Task: estimate the LC-ωPBE-D3(BJ)/SMD//B3LYP-D4 result for the aqueous cleavage of the Si-Si bond of SiH(OH)-SiH2 in the ring SiH(OH)(SiH2)4 (a cluster model of amorphous silicon) by HF (3 further explicit waters, etchant at 1 mol/L, associative path) (remark: this method missed its lab check).
Answer: Gibbs energy of the reactant complex relative to the separated reactants (25 °C) 16.5 kJ/mol, Gibbs energy of the first transition state relative to the separated reactants (Si-F forms and 2 H transfers, 25 °C) 56.7 kJ/mol, Gibbs energy of the first intermediate relative to the separated reactants (adduct, 25 °C) 53.1 kJ/mol, Gibbs energy of the second transition state relative to the separated reactants (Si-Si breaks, 25 °C) 87.3 kJ/mol, Gibbs energy of the second intermediate relative to the separated reactants (with the bond broken and a new group on the center, 25 °C) 69.4 kJ/mol and Gibbs energy of the product complex relative to the separated reactants (25 °C) -85.8 kJ/mol

Task: estimate the PBE0-D3(BJ)/SMD//B3LYP-D4 result for Si-N bond breaking by H₃PO₄(aq) in SiCN modeled as a Si(NH₂)₃-NHSi(CH₃)₃ cluster (3 extra explicit H2O, [etchant] = 1 M, associative pathway) (remark: this method missed its lab check).
Answer: Gibbs energy of the reactant complex relative to the separated reactants (25 °C) -34.0 kJ/mol, Gibbs energy of the first transition state relative to the separated reactants (Si-O forms, 25 °C) -6.4 kJ/mol, Gibbs energy of the first intermediate relative to the separated reactants (adduct, 25 °C) -19.1 kJ/mol, Gibbs energy of the second intermediate relative to the separated reactants (adduct, 25 °C) -53.8 kJ/mol, Gibbs energy of the third intermediate relative to the separated reactants (adduct, 25 °C) -69.4 kJ/mol and Gibbs energy of the fourth transition state relative to the separated reactants (H transfer, 25 °C) -61.0 kJ/mol

Task: estimate the LC-ωPBE-D3(BJ)/SMD//B3LYP-D4 result for Si–Sn bond cleavage in SiH₃-SnH₃ (a cluster model of SiGeSn) by HF₂⁻ in aqueous solution (3 extra explicit H2O, [etchant] = 1 M, associative pathway) (remark: this method missed its lab check).
Answer: Gibbs energy of the reactant complex relative to the separated reactants (25 °C) 30.0 kJ/mol, Gibbs energy of the first transition state relative to the separated reactants (Si-F forms, 25 °C) 66.2 kJ/mol, Gibbs energy of the first intermediate relative to the separated reactants (adduct, 25 °C) 61.3 kJ/mol, Gibbs energy of the second intermediate relative to the separated reactants (with the bond broken and a new group on the center, 25 °C) 64.9 kJ/mol, Gibbs energy of the third intermediate relative to the separated reactants (with the bond broken and a new group on the center, 25 °C) 54.7 kJ/mol and Gibbs energy of the fourth transition state relative to the separated reactants (H transfer, 25 °C) 61.3 kJ/mol

Q: What does r²SCAN-D4/SMD//B3LYP-D4 give for the aqueous cleavage of the Si-O bond of SiF3-OSi(OSiH3)3 (a cluster model of SiO2) by HF2⁻ (3 further explicit waters, etchant at 1 mol/L, associative path) (remark: this method missed its lab check)?
A: The Gibbs energy of the reactant complex relative to the separated reactants (25 °C) is 20.8 kJ/mol, the Gibbs energy of the first intermediate relative to the separated reactants (adduct, 25 °C) is -32.1 kJ/mol, the Gibbs energy of the second transition state relative to the separated reactants (Si-F forms and H transfer, 25 °C) is -14.3 kJ/mol, the Gibbs energy of the second intermediate relative to the separated reactants (adduct, 25 °C) is -42.0 kJ/mol, the Gibbs energy of the third intermediate relative to the separated reactants (adduct, 25 °C) is -49.9 kJ/mol and the Gibbs energy of the product complex relative to the separated reactants (25 °C) is -53.4 kJ/mol.

Task: estimate the PBE0-D3(BJ)/SMD//B3LYP-D4 result for the aqueous oxidation of the Si-H bond of Si(OSiH3)(SiH3)(OH)-H (a cluster model of silicon with oxygen) by peracetic acid (with 3 extra water molecules treated explicitly, 1 mol L⁻¹ etchant, oxidation via a multistep mechanism) (remark: this method missed its lab check).
Answer: Gibbs energy of the reactant complex relative to the separated reactants (25 °C) 15.7 kJ/mol, Gibbs energy of the first transition state relative to the separated reactants (Si-O forms and 2 H transfers, 25 °C) 57.7 kJ/mol, Gibbs energy of the intermediate relative to the separated reactants (adduct, 25 °C) 59.5 kJ/mol, Gibbs energy of the second transition state relative to the separated reactants (H-O forms, Si-H breaks, O-O breaks and H transfer, 25 °C) 80.1 kJ/mol and Gibbs energy of the product complex relative to the separated reactants (25 °C) -437.1 kJ/mol

Task: estimate the ωB97M-V/C-PCM//B3LYP-D4 result for the aqueous cleavage of the Si-Si bond of SiH2-SiH2 in the ring SiH2(SiH2)4 (a cluster model of amorphous silicon) by F⁻ (3 extra explicit H2O, [etchant] = 1 M, associative pathway) (remark: this method missed its lab check).
Answer: Gibbs energy of the reactant complex relative to the separated reactants (25 °C) 21.4 kJ/mol, Gibbs energy of the first transition state relative to the separated reactants (Si-F forms, 25 °C) 51.8 kJ/mol, Gibbs energy of the first intermediate relative to the separated reactants (adduct, 25 °C) 47.2 kJ/mol, Gibbs energy of the second intermediate relative to the separated reactants (with the bond broken and a new group on the center, 25 °C) 62.1 kJ/mol, Gibbs energy of the third intermediate relative to the separated reactants (with the bond broken and a new group on the center, 25 °C) 57.4 kJ/mol and Gibbs energy of the fourth transition state relative to the separated reactants (H transfer, 25 °C) 76.7 kJ/mol

Task: estimate the ωB97M-V/SMD//B3LYP-D4 result for the aqueous Si–Ge oxidation reaction between H₂O₂ and the SiH₃–GeH₃ molecular cluster model of SiGe (with 3 extra water molecules treated explicitly, 1 mol L⁻¹ etchant, oxidation via a multistep mechanism) (remark: this method missed its lab check).
Answer: Gibbs energy of the reactant complex relative to the separated reactants (25 °C) 30.0 kJ/mol, Gibbs energy of the intermediate relative to the separated reactants (adduct, 25 °C) 103.6 kJ/mol, Gibbs energy of the second transition state relative to the separated reactants (Ge-O forms, Si-Ge breaks, O-O breaks and H transfer, 25 °C) 137.0 kJ/mol and Gibbs energy of the product complex relative to the separated reactants (25 °C) -405.1 kJ/mol

Task: estimate the r²SCAN-D4/SMD//B3LYP-D4 result for the hydrolytic cleavage of Ge–H by liquid water in the Ge(SiH₃)₃–H cluster representing SiGe (direct pathway with no adduct intermediate, in pure water, 3 extra water molecules treated explicitly) (remark: this method missed its lab check).
Answer: Gibbs energy of the reactant complex relative to the separated reactants (25 °C) 19.5 kJ/mol, Gibbs energy of the transition state relative to the separated reactants (Ge-O forms, Ge-H breaks and H transfer, 25 °C) 181.5 kJ/mol and Gibbs energy of the product complex relative to the separated reactants (25 °C) 30.5 kJ/mol

Q: What does PBE0-D3(BJ)/SMD//B3LYP-D4 give for Ge–Si bond cleavage in GeH(OH)₂-SiH₃ (a cluster model of SiGe) by OH⁻ in aqueous solution (3 extra explicit H2O, [etchant] = 1 M, associative pathway) (remark: this method missed its lab check)?
A: The Gibbs energy of the reactant complex relative to the separated reactants (25 °C) is 11.6 kJ/mol, the Gibbs energy of the first transition state relative to the separated reactants (Ge-O forms and H transfer, 25 °C) is 29.9 kJ/mol, the Gibbs energy of the first intermediate relative to the separated reactants (adduct, 25 °C) is 27.8 kJ/mol, the Gibbs energy of the second transition state relative to the separated reactants (Ge-Si breaks, 25 °C) is 80.2 kJ/mol, the Gibbs energy of the second intermediate relative to the separated reactants (with the bond broken and a new group on the center, 25 °C) is 68.6 kJ/mol and the Gibbs energy of the third transition state relative to the separated reactants (H transfer, 25 °C) is 75.1 kJ/mol.

Task: estimate the LC-ωPBE-D3(BJ)/SMD//B3LYP-D4 result for the Si-H cleavage reaction between the HF₂⁻ anion and SiGe in aqueous media (cluster model: SiH₂(GeH₃)-H) (3 extra explicit H2O, [etchant] = 1 M, associative pathway) (remark: this method missed its lab check).
Answer: Gibbs energy of the reactant complex relative to the separated reactants (25 °C) 29.9 kJ/mol, Gibbs energy of the first transition state relative to the separated reactants (Si-F forms, 25 °C) 69.0 kJ/mol, Gibbs energy of the intermediate relative to the separated reactants (adduct, 25 °C) 64.2 kJ/mol, Gibbs energy of the second transition state relative to the separated reactants (Si-H breaks and H transfer, 25 °C) 78.4 kJ/mol and Gibbs energy of the product complex relative to the separated reactants (25 °C) -41.5 kJ/mol

Task: estimate the PBE0-D3(BJ)/SMD//B3LYP-D4 result for Ge–Si bond cleavage in Ge(SiH₃)₃-SiH₃ (a cluster model of SiGe) by HF₂⁻ in aqueous solution (reactants plus 3 explicit H2O, etchant conc. 1 M, direct non-adduct route) (remark: this method missed its lab check).
Answer: Gibbs energy of the reactant complex relative to the separated reactants (25 °C) 32.1 kJ/mol, Gibbs energy of the transition state relative to the separated reactants (Si-F forms, Ge-F forms, Ge-Si breaks and H transfer, 25 °C) 187.3 kJ/mol and Gibbs energy of the product complex relative to the separated reactants (25 °C) 67.4 kJ/mol

Task: estimate the DLPNO-CCSD(T)/CBS//B3LYP-D4 plus ωB97M-V/SMD solvation result for Ga-P bond breaking by HF(aq) in GaP modeled as a Ga(OH)₂(H₂O)-PH₂ cluster (1 further explicit water, etchant at 1 mol/L, a path on which the metal first binds the new group) (remark: this method missed its lab check; includes the metal's uptake of water; the metal may hold too few waters).
Answer: Gibbs energy of the reactant complex relative to the separated reactants (25 °C) 2.6 kJ/mol, Gibbs energy of the first transition state relative to the separated reactants (Ga-F forms and 2 H transfers, 25 °C) 39.6 kJ/mol, Gibbs energy of the first intermediate relative to the separated reactants (with the bond whole and a new group other than water on the metal, 25 °C) -19.7 kJ/mol, Gibbs energy of the second transition state relative to the separated reactants (3 H transfers, 25 °C) 51.6 kJ/mol, Gibbs energy of the second intermediate relative to the separated reactants (with the bond whole and a new group other than water on the metal, 25 °C) 1.1 kJ/mol and Gibbs energy of the product complex relative to the separated reactants (25 °C) -15.5 kJ/mol